Computed values

tetragonal GeO2, Pt_Ge; r2SCAN with HSE06 band edges (remark: a further charge may be stable); lowest value of q among the stable charge states 0.00 e
glassy InGaZnO4, O atom (bonded to 1 In, 1 Ga and 1 Zn; 2.87 Å from the defect) at an O vacancy with one H 3.5 Å away (charge -1; as H on metal; the missing O was bonded to 3 In and 1 Ga; the metals nearest to the vacant site are In at 1.6 Å, In at 1.8 Å, In at 2.2 Å, Zn at 3.5 Å and Ga at 3.6 Å); LAK on r2SCAN geometries (remark: such values missed their lab check; a learned potential made the glass; metals trap two of the electrons, and in HSE06 such forms are almost never as stable as charge +1); oxygen-17 quadrupolar coupling C_Q 3.53 MHz
α-In2Se3-structured Al2Se3 single layer, coherent P → −P switching at fixed lattice parameters, from the state with the 4-fold metal below and 6-fold above, s the all-atom path length; r2SCAN+rVV10 (remark: not checked against measurements); energy along the path relative to s = 0, at s = 0.28 Å 8.7 meV per 5-atom cell; energy along the path relative to s = 0, at s = 0.57 Å 30.1 meV per 5-atom cell; energy along the path relative to s = 0, at s = 0.87 Å 58.4 meV per 5-atom cell; energy along the path relative to s = 0, at s = 1.18 Å 87.4 meV per 5-atom cell; energy along the path relative to s = 0, at s = 1.49 Å 112.4 meV per 5-atom cell; energy along the path relative to s = 0, at s = 1.82 Å 129.9 meV per 5-atom cell
MgO, H_i, in the q = -1 charge state; HSE06 (partly with r2SCAN force constants) + T-matrix (remark: not checked against measurements; the defect's scattering is probably a little low; a charged defect's resonance can depend on the cell's size); lowest resonant phonon-scattering frequency, sharp or broad, from the scattering phase shifts 6.4 THz
O3* → O2* + O* on Rh(211) at a MeCp precoverage of 1.7 nm⁻², surface cell area 1.78 nm²; harmonic transition-state theory on rev-vdW-DF2 (remark: this method missed its lab check on clean surfaces' barriers; the layer has a lower arrangement that the search missed; no saddle was found on the path); log10 of the reactive sticking probability at 300 °C, assuming no blocking by the layer 0.0
α-cristobalite SiO2(101) with 4.9 single silanols per nm², loss peak (mostly the O-H stretch of weakly hydrogen-bonded OH bonded to Si) in the infrared difference spectrum (after less before, reacting groups only, field normal to the surface, 20 cm-1 line width) of the step O-HfCl3* + H2O2 → O-HfCl2(OOH)* + HCl (earlier: HfCl4 binds at O-H and loses Cl as HCl), 1.6 nm² cell; r2SCAN+rVV10 (remark: such values missed their lab check in r2SCAN+rVV10; the product may have lower forms); harmonic vibrational frequency 3777 cm⁻¹
amorphous InGaZnO_x (In/Ga/Zn molar ratio 1/3/6), O atom (bonded to 1 Ga and 3 Zn; 3.42 Å from the defect) at interstitial H (charge -1; as a hydroxyl; nearest metals Zn at 2.3 Å, Zn at 2.4 Å, Ga at 2.6 Å, Zn at 2.6 Å and In at 3.0 Å); LAK on r2SCAN geometries (remark: such values missed their lab check; a learned potential made the glass; metals trap two of the electrons, and in HSE06 such forms are almost never as stable as charge +1; includes a lasting rearrangement of the glass; the sign means little, as η is near 1); oxygen-17 quadrupolar coupling C_Q -3.30 MHz
amorphous In-Ga-Zn oxide (In:Ga:Zn = 3:1:1), O atom (neighbours Zn at 1.91 Å (which has 4 O), Zn at 2.04 Å (5 O), In at 2.11 Å (5 O), In at 2.24 Å (6 O)), defect-free, quenched sample 8, 1 eV broadening, energy scale calibrated to ZnO's measured peak; r2SCAN with half a core hole (remark: not checked against measurements; a learned potential made the glass); O K-edge absorption intensity at the top of peak 1 of 4 (as a cross section) 1.04 Mb; σ_peak (O K-edge, 2nd of 4 peaks) 1.03 Mb; O K-edge NEXAFS cross section at the 3rd of 4 maxima 0.77 Mb; O K-edge XAS peak cross-section (peak 4 of 4) 0.47 Mb
2H-MoSe2 (P63/mmc), interstitial Ag; r2SCAN+rVV10 with HSE06 band edges (remark: a lower state may be missing; less sure for a partly filled d or f shell; may be too deep; only probably shallow); (0/+) charge transition level above the VBM 1.32 eV; (0/+) charge transition level below the CBM 0.07 eV
GaN, (Li_Ga + Mg_Ga) complex, total spin moment of 2 μB in the -1 charge state and 1 μB in the -2 charge state; DD-r2SCAN (remark: the pair isn't bound at some charges); offset ΔQ of the potential energy curve minima for charge states -1 and -2 1.86 amu^½ Å; largest atomic displacement between the -1 and -2 charge states 0.17 Å
N2OSi2 (Cmc21), (B_Si + B_Si) complex, ground-state configuration in each charge state; hybrid DFT (HSE06) (remark: the pair may not be bound; not checked against measurements); lowest principal value of the defect elastic dipole, q = -2, Fermi energy at the valence-band maximum (expansion positive) -14.3 eV; intermediate principal double-force moment of the defect (elastic dipole, positive = expansive), charge -2, Fermi level at the top of the valence band -11.8 eV; most positive principal value of the elastic dipole tensor for charge state -2, Fermi level pinned at the VBM (positive for an expansive defect) -10.5 eV
free-standing (100) slab of antipolar orthorhombic (Pbca) HfO2 with 2 cation layers, clean slab, indexed to a 10.0 × 5.2 × 5.0 Å bulk cell; one-shot HSE06 on r2SCAN+rVV10 orbitals and geometries (remark: not checked against measurements; it may have no barrier to the lower form; only metastable); surface formation energy (mean of both faces) 1.8 J/m²; total energy relative to the bulk m-phase (P21/c) 1521.6 meV per cation
gallium zinc oxide (amorphous, 1 Ga per 1 Zn), Zn atom (bonded to 4 O; to 3 O without the defect; 3.96 Å from the defect) at an O vacancy holding two H (charge +2; as one H on metal and a hydroxyl; the missing O was bonded to 2 Ga and 1 Zn; nearest metals Zn at 1.7 Å, Ga at 1.8 Å, Ga at 3.0 Å, Ga at 3.1 Å and Ga at 3.6 Å); DFT (r2SCAN) (remark: not checked against measurements; a learned potential made the glass; includes a lasting rearrangement of the glass; without the cell's charged background, about 0.2 eV higher per unit of positive charge; with the core hole its sign may differ); initial-state Zn 1s binding energy relative to the average for zinc in the defect-free film 0.31 eV; initial-state Zn 1s core-level binding energy shift relative to the same atom in the defect-free structure -0.39 eV
surface reaction HCHO* → HCO* + H* over Ru(0001) at a Me-amd coverage of 3.1 per nm², 1.59 nm² cell, Me-amd: N,N'-dimethylacetamidinate; rev-vdW-DF2 (remark: this method missed its lab check on clean surfaces' barriers; any barrier to entering the layer is left out); E_TS − E(gas-phase reactant) -1.13 eV
F/H-terminated AlN(10-10) (one F per surface Al, one H per surface N), etch step *AlF + *N + HF(g) + H2O(g) → *AlF-F + *N-H + H2O(g), where F is shared with Al (HF splitting its H-F bond over AlF and N, with H2O as the proton's relay), 0.93 nm² surface cell; transition-state theory on rev-vdW-DF2//r2SCAN+rVV10 (remark: not checked against measurements; the products lie above the transition state); log10 k (k in s⁻¹, reaction from the adsorbed state, 25 °C) -27.0; log10 k (k in s⁻¹, reaction from the adsorbed state, 250 °C) -11.0; log10 k (k in s⁻¹, reaction from the adsorbed state, 600 °C) -2.4
reaction Ir(MeCp)(chd)* → Ir(cyclo[CH2CHCHCHCHCH])(MeCp)* + H* on Ir(211) precovered with 7.7 O per nm², 1.82 nm² cell, chd: 1,3-cyclohexadiene; rev-vdW-DF2 (remark: the barrier may be far too high, as the path may not begin at the reactant's lowest pose); length of the breaking C-H bond in the transition state 1.56 Å; transition-state imaginary-mode wavenumber with immobile slab atoms, sign dropped 506 cm⁻¹; Q_ads^TS (Bader, net) 0.24 e; ZPVE correction to the forward barrier height -0.19 eV
amorphous InGaZnO_x (In/Ga/Zn molar ratio 1/4/1), Zn atom (bonded to 4 O; 2.86 Å from the defect) at an O vacancy holding one H (charge +1; as H on metal; the missing O was bonded to 1 In, 2 Ga and 1 Zn; nearest metals Ga at 1.8 Å, In at 2.3 Å, Ga at 2.8 Å, Zn at 2.9 Å and Zn at 3.2 Å); DFT (r2SCAN) (remark: such values missed their lab check; a learned potential made the glass); electric quadrupole interaction constant C_Q(⁶⁷Zn) 23.8 MHz; η_Q 0.61
NH2/NH-terminated β-Si3N4(0001) (6.0 and 6.0 nm⁻², respectively), reaction N-H* + Pt(MeCp)Me3 → N-Pt(MeCp)Me2* + CH4 (first ligand exchange), 1.50 nm² supercell; HSE06-D3(BJ)//r2SCAN+rVV10 (remark: not checked against measurements); adsorption energy prior to reaction (negative values indicate binding) -0.71 eV; energy of the separated products relative to the separated reactants 0.20 eV; E_rxn at the preferred site among those considered (non-interacting reactants to non-interacting products) -0.10 eV; reaction energy ΔE from non-interacting reactants to adsorbed products, desorption not included 0.17 eV; energy change on desorption of the product molecule (adsorbed → gas) 0.03 eV
Co(tmeda)Cl2 adsorbed on Co/Si-terminated CoSi2(110), tmeda: tetramethylethylenediamine; r2SCAN+rVV10//rev-vdW-DF2 (remark: the same calculation in rev-vdW-DF2 missed its lab check on binding energies; some starts fell apart, so it may be short-lived); Gibbs adsorption energy within the harmonic approximation at 200 °C and 10 Pa -0.27 eV; Gibbs adsorption energy within the harmonic approximation at 300 °C and 10 Pa 0.06 eV; Gibbs adsorption energy within the harmonic approximation at 400 °C and 10 Pa 0.38 eV
OZn, N_O, q = +1, spin state 2S = 2; DFT-PBEsol (remark: from a small supercell, whose images affect the defect strongly); separation between the nitrogen atom and each of its 3 nearest zinc atoms 1.94 Å; 4th shortest N–Zn interatomic distance 1.96 Å
Zn(C2H5)(OH) + H2O → Zn(OH)2 + C2H6 (gas-phase protonolysis); PW6B95-D3(BJ)//ωB97X-D3(BJ); ΔH of reaction at 298 K -52.2 kJ mol⁻¹
polar orthorhombic Hf0.5Zr0.5O2 (space group Pca2_1) with 9.38% of the cations replaced by Y and 9.38% by V, σ = 0, Hf13Zr13Y3V3O64 SQS (one configuration), monodomain, direction 1 = longest axis, direction 3 = +P defined from the fluorite structure; r2SCAN+rVV10 (remark: not checked against measurements; the polar phase is strongly distorted; uncertain, as one strain is very soft); piezoelectric modulus d31 -30.7 pm/V; piezoelectric modulus d32 -17.5 pm/V; piezoelectric modulus d15 -176.8 pm/V; piezoelectric modulus d24 -5.9 pm/V
initially bare Si(100), with buckled dimers (p(2×2)), after adding 13.5 F per nm², one impact of a neutral 25 eV Kr atom, incident along the normal, aimed at a point 0.1 Å from the highest Si atom, on a line that passes 1.30 Å from F 0.8 Å above the top and 1.50 Å from F 0.6 Å above the top, slab at 0 K, depths below the host's highest atom, negative above it; r2SCAN molecular dynamics (remark: one trajectory, not a mean); PE gain (t = 88 fs) 15.01 eV; PE gain (t = 130.3 fs) 13.99 eV; PE gain (t = 171.8 fs) 15.01 eV; PE gain (t = 212.2 fs) 14.93 eV; PE gain (t = 253.8 fs) 13.68 eV; PE gain (t = 295.8 fs) 13.69 eV
RuTi (Pm-3m), solute Nb atoms, chemical-potential range limited by precipitation of the pure elements or by vacancies forming spontaneously, without other compounds as competing phases; PBEsol on r2SCAN geometries (remark: the same calculation in r2SCAN missed its lab check; this route is in doubt); Ru-rich equilibrium activation enthalpy of diffusion via V_Ru, with its most stable site as the zero of energy 8.92 eV; equilibrium E_a for Ru-vacancy-assisted diffusion from the ground-state site, Ti-rich 5.37 eV
ceria (CeO2) (Fm-3m), Pt on Ce's site; r2SCAN with HSE06 band edges; zero-phonon line energy E_ZPL for capture of an electron by the defect with charge -1 1.95 eV; relaxation energy for electron capture in charge state -1 0.51 eV; mean phonon energy E_ph for capture of an electron by the -1 charge state 62 meV; Huang–Rhys factor (lower bound) for electron capture in the -1 charge state 8.3; classical barrier for nonradiative electron capture in the -1 charge state 1.01 eV; photoluminescence linewidth at 300 K for recombination of a conduction-band electron with the defect in charge state -1 0.46 eV
amorphous Ga-Zn oxide (Ga:Zn = 2:1), O atom (bonded to 2 Ga and 2 Zn at 1.89 to 2.25 Å), defect-free, quenched sample 6; LAK on r2SCAN geometries (remark: such values missed their lab check; a learned potential made the glass); oxygen-17 quadrupolar coupling C_Q 2.62 MHz
amorphous InGaZnO_x (In/Ga/Zn molar ratio 1/3/2), O atom (neighbours Zn at 1.89 Å (which has 3 O), Zn at 1.96 Å (4 O), Zn at 2.00 Å (4 O), Zn at 2.10 Å (4 O); 2.46 Å from the defect) at an O vacancy (charge +2; the missing O was bonded to 1 In, 1 Ga and 2 Zn; nearest metals Ga at 1.9 Å, Zn at 2.3 Å, Zn at 2.3 Å, In at 2.8 Å and Zn at 3.4 Å); HSE06 on r2SCAN geometries (remark: such values missed their lab check; a learned potential made the glass); oxygen-17 quadrupolar coupling C_Q 3.63 MHz; η_Q 0.38
CH2C(CH)CH2* → CH2CCH* + CH2* on Hf/N-terminated HfN(100); RPBE//rev-vdW-DF2 (remark: not checked against measurements); reaction energy with each species adsorbed separately 0.60 eV
fluorinated β-Ga2O3(010), with 11.6 F per nm², ligand transfer F* + SOCl2 → Cl* + SOFCl, which hands Cl to a top Ga atom (originally bonded to 3 F and 2 O), 1.37 nm² cell; RPBE//r2SCAN+rVV10 (remark: not checked against measurements; the surface is metastable, as it has a lower form); pre-reaction adsorption energy, negative for a bound state 0.02 eV; net reaction energy including product desorption, relative to the separated reactants -0.12 eV; final-state energy before desorption, relative to the separated reactants 0.34 eV; energy of the desorbed gaseous product relative to its adsorbed state -0.46 eV; overall reaction energy for the lowest-energy surface structure found, separated reactants to separated products -0.21 eV
cubic diamond (C), Mo_C, q = +2, Mo displaced from the lattice site after relaxation; hybrid DFT (HSE06) (remark: from a small supercell, whose images affect the defect strongly); on-site force constant of Mo along the softest direction 37.4 eV/Å²; on-site force constant of Mo along the intermediate principal axis 69.0 eV/Å²; on-site force constant of Mo along the stiffest direction 69.0 eV/Å²
Si-site-doped SiGe (F-43m) with 7.3×10²⁰ Zn atoms per cm³ (3.12% of that sublattice), ordered alloy, neutral dopants in a periodic supercell, undoped r2SCAN lattice parameters, without SOC; HSE06 on r2SCAN geometries (remark: this method missed its lab check); calculated doping-induced change in the separation of the host-like conduction and valence band edges -0.233 eV
a-SiCN:H with 21 at.% H (modeled as Si46N32C26H28), reaction Si-H + HCl → Si-Cl + H2 of one molecule with one Si-H bond, one 1.5 Å bond sampled as typical, leaving H initially bonded to 1 Si, attacked Si lying 1.50 Å from its H neighbour and 1.78, 1.82 and 1.97 Å from its three C neighbours; r2SCAN+rVV10 (remark: this method missed its lab check on reaction energies; the glass is a bond-switching model; this glass's gap and easiest reactions may be those of defects); reaction energy (relative to the gas-phase molecule and pristine glass, by-product in the gas phase, negative if exothermic) -1.02 eV